First-principles data

Sc2S2Te (Immm)
functional: LDA
remark: without LO-TO splitting
highest-frequency Γ mode without LO–TO splitting: 344 cm-1